First-principles data

Within r2SCAN meta-GGA, hexagonal Au1 Cu6 Si1 [P-6m2, hexagonal] is found to have an imaginary part of the dielectric constant due to interband transitions at 0.5 eV of 100, an imaginary part of the dielectric constant due to interband transitions at 0.75 eV of 75, an imaginary part of the dielectric constant due to interband transitions at 1 eV of 54, an imaginary part of the dielectric constant due to interband transitions at 1.25 eV of 46, an imaginary part of the dielectric constant due to interband transitions at 1.5 eV of 27 and an imaginary part of the dielectric constant due to interband transitions at 2 eV of 13.
orthorhombic Au1 Si3 Sr1 Y1 [Fmmm, orthorhombic] was studied in r2SCAN meta-GGA, where its imaginary part of the dielectric constant due to interband transitions at 3 eV equals 13 and its imaginary part of the dielectric constant due to interband transitions at 5 eV equals 7.9.
Within r2SCAN meta-GGA, Zr3AuAl3 [Cmcm] is found to have an imaginary part of the dielectric constant due to interband transitions at 3 eV of 11 and an imaginary part of the dielectric constant due to interband transitions at 5 eV of 9.1.
Within r2SCAN meta-GGA, orthorhombic Au2 Si1 Y1 [Pnma, orthorhombic] is found to have an imaginary part of the dielectric constant due to interband transitions at 0.5 eV of 26, an imaginary part of the dielectric constant due to interband transitions at 0.75 eV of 21, an imaginary part of the dielectric constant due to interband transitions at 1 eV of 19, an imaginary part of the dielectric constant due to interband transitions at 1.25 eV of 23, an imaginary part of the dielectric constant due to interband transitions at 1.5 eV of 23 and an imaginary part of the dielectric constant due to interband transitions at 2 eV of 21.
Within r2SCAN meta-GGA, orthorhombic Au1 Ni2 Pt1 [Pmmm, orthorhombic] is found to have an imaginary part of the dielectric constant due to interband transitions at 3 eV of 12 and an imaginary part of the dielectric constant due to interband transitions at 5 eV of 5.4.
hexagonal C1 Nb1 Sc1 Sn1 [P63mc, hexagonal] was studied in r2SCAN meta-GGA, where its imaginary part of the dielectric constant due to interband transitions at 0.5 eV equals 31, its imaginary part of the dielectric constant due to interband transitions at 0.75 eV equals 32, its imaginary part of the dielectric constant due to interband transitions at 1 eV equals 18, its imaginary part of the dielectric constant due to interband transitions at 1.25 eV equals 17, its imaginary part of the dielectric constant due to interband transitions at 1.5 eV equals 20 and its imaginary part of the dielectric constant due to interband transitions at 2 eV equals 21.
Within r2SCAN meta-GGA, hexagonal Mg1 Ni2 Zn3 [P6/mmm, hexagonal] is found to have an imaginary part of the dielectric constant due to interband transitions at 3 eV of 13 and an imaginary part of the dielectric constant due to interband transitions at 5 eV of 5.3.
monoclinic Cu6 Pd1 Pt5 [P2/m, monoclinic] was studied in r2SCAN meta-GGA, where its imaginary part of the dielectric constant due to interband transitions at 0.5 eV equals 54, its imaginary part of the dielectric constant due to interband transitions at 0.75 eV equals 42, its imaginary part of the dielectric constant due to interband transitions at 1 eV equals 33, its imaginary part of the dielectric constant due to interband transitions at 1.25 eV equals 29, its imaginary part of the dielectric constant due to interband transitions at 1.5 eV equals 23 and its imaginary part of the dielectric constant due to interband transitions at 2 eV equals 16.
AuAs2Te [P2/m] was studied in r2SCAN meta-GGA, where its imaginary part of the dielectric constant due to interband transitions at 3 eV equals 9.0 and its imaginary part of the dielectric constant due to interband transitions at 5 eV equals 3.9.
tetragonal Ag6 Ca1 Ge2 [P4/mmm, tetragonal] was studied in r2SCAN meta-GGA, where its imaginary part of the dielectric constant due to interband transitions at 3 eV equals 6.6 and its imaginary part of the dielectric constant due to interband transitions at 5 eV equals 4.9.
Within r2SCAN meta-GGA, orthorhombic Nb5 Ru6 Sn1 [Immm, orthorhombic] is found to have an imaginary part of the dielectric constant due to interband transitions at 0.5 eV of 53, an imaginary part of the dielectric constant due to interband transitions at 0.75 eV of 38, an imaginary part of the dielectric constant due to interband transitions at 1 eV of 38, an imaginary part of the dielectric constant due to interband transitions at 1.25 eV of 42, an imaginary part of the dielectric constant due to interband transitions at 1.5 eV of 37 and an imaginary part of the dielectric constant due to interband transitions at 2 eV of 33.
tetragonal Ru1 Si1 Sm1 [P4/nmm, tetragonal] was studied in r2SCAN meta-GGA, where its imaginary part of the dielectric constant due to interband transitions at 0.5 eV equals 56, its imaginary part of the dielectric constant due to interband transitions at 0.75 eV equals 25, its imaginary part of the dielectric constant due to interband transitions at 1 eV equals 17, its imaginary part of the dielectric constant due to interband transitions at 1.25 eV equals 19, its imaginary part of the dielectric constant due to interband transitions at 1.5 eV equals 14 and its imaginary part of the dielectric constant due to interband transitions at 2 eV equals 13.
Ni2RhZn [Cmmm] was studied in r2SCAN meta-GGA, where its imaginary part of the dielectric constant due to interband transitions at 0.5 eV equals 88, its imaginary part of the dielectric constant due to interband transitions at 0.75 eV equals 56, its imaginary part of the dielectric constant due to interband transitions at 1 eV equals 43, its imaginary part of the dielectric constant due to interband transitions at 1.25 eV equals 34, its imaginary part of the dielectric constant due to interband transitions at 1.5 eV equals 28 and its imaginary part of the dielectric constant due to interband transitions at 2 eV equals 18.
Within r2SCAN meta-GGA, tetragonal Ru4 Y5 Zn1 [P4/mmm, tetragonal] is found to have an imaginary part of the dielectric constant due to interband transitions at 0.5 eV of 40, an imaginary part of the dielectric constant due to interband transitions at 0.75 eV of 14, an imaginary part of the dielectric constant due to interband transitions at 1 eV of 13, an imaginary part of the dielectric constant due to interband transitions at 1.25 eV of 15, an imaginary part of the dielectric constant due to interband transitions at 1.5 eV of 14 and an imaginary part of the dielectric constant due to interband transitions at 2 eV of 13.
Within r2SCAN meta-GGA, Pt3Ga [I4/mcm] is found to have an imaginary part of the dielectric constant due to interband transitions at 3 eV of 15 and an imaginary part of the dielectric constant due to interband transitions at 5 eV of 7.5.
cubic F19 Mg6 Sr4 [I23, cubic] was studied in r2SCAN meta-GGA, where its imaginary part of the dielectric constant due to interband transitions at 3 eV equals 0.12 and its imaginary part of the dielectric constant due to interband transitions at 5 eV equals 0.01.
Within r2SCAN meta-GGA, tetragonal Au1 Ge2 Zr2 [P4/mbm, tetragonal] is found to have an imaginary part of the dielectric constant due to interband transitions at 3 eV of 18 and an imaginary part of the dielectric constant due to interband transitions at 5 eV of 12.
HfZr2Cu4Si4 [Immm] was studied in r2SCAN meta-GGA, where its imaginary part of the dielectric constant due to interband transitions at 0.5 eV equals 47, its imaginary part of the dielectric constant due to interband transitions at 0.75 eV equals 22, its imaginary part of the dielectric constant due to interband transitions at 1 eV equals 22, its imaginary part of the dielectric constant due to interband transitions at 1.25 eV equals 19, its imaginary part of the dielectric constant due to interband transitions at 1.5 eV equals 17 and its imaginary part of the dielectric constant due to interband transitions at 2 eV equals 20.
Within r2SCAN meta-GGA, orthorhombic Si3 Sr1 Y1 [Cmcm, orthorhombic] is found to have an imaginary part of the dielectric constant due to interband transitions at 3 eV of 13 and an imaginary part of the dielectric constant due to interband transitions at 5 eV of 8.1.
Within r2SCAN meta-GGA, trigonal Hf3 P2 Sb2 Zr1 [P3m1, trigonal] is found to have an imaginary part of the dielectric constant due to interband transitions at 3 eV of 17 and an imaginary part of the dielectric constant due to interband transitions at 5 eV of 9.0.
monoclinic Ru1 Sc1 Zr1 [C2/m, monoclinic] was studied in r2SCAN meta-GGA, where its imaginary part of the dielectric constant due to interband transitions at 0.5 eV equals 62, its imaginary part of the dielectric constant due to interband transitions at 0.75 eV equals 51, its imaginary part of the dielectric constant due to interband transitions at 1 eV equals 41, its imaginary part of the dielectric constant due to interband transitions at 1.25 eV equals 36, its imaginary part of the dielectric constant due to interband transitions at 1.5 eV equals 26 and its imaginary part of the dielectric constant due to interband transitions at 2 eV equals 20.
tetragonal Ca1 Mg2 Pt2 [P4/mbm, tetragonal] was studied in r2SCAN meta-GGA, where its imaginary part of the dielectric constant due to interband transitions at 0.5 eV equals 45, its imaginary part of the dielectric constant due to interband transitions at 0.75 eV equals 31, its imaginary part of the dielectric constant due to interband transitions at 1 eV equals 19, its imaginary part of the dielectric constant due to interband transitions at 1.25 eV equals 21, its imaginary part of the dielectric constant due to interband transitions at 1.5 eV equals 24 and its imaginary part of the dielectric constant due to interband transitions at 2 eV equals 12.
Y2HfAs3 [I4/mmm] was studied in r2SCAN meta-GGA, where its imaginary part of the dielectric constant due to interband transitions at 0.5 eV equals 5.2, its imaginary part of the dielectric constant due to interband transitions at 0.75 eV equals 2.9, its imaginary part of the dielectric constant due to interband transitions at 1 eV equals 3.9, its imaginary part of the dielectric constant due to interband transitions at 1.25 eV equals 5.7, its imaginary part of the dielectric constant due to interband transitions at 1.5 eV equals 7.1 and its imaginary part of the dielectric constant due to interband transitions at 2 eV equals 7.9.
tetragonal Cu2 La2 Sc1 [P4/mbm, tetragonal] was studied in r2SCAN meta-GGA, where its imaginary part of the dielectric constant due to interband transitions at 0.5 eV equals 100, its imaginary part of the dielectric constant due to interband transitions at 0.75 eV equals 73, its imaginary part of the dielectric constant due to interband transitions at 1 eV equals 50, its imaginary part of the dielectric constant due to interband transitions at 1.25 eV equals 37, its imaginary part of the dielectric constant due to interband transitions at 1.5 eV equals 20 and its imaginary part of the dielectric constant due to interband transitions at 2 eV equals 9.9.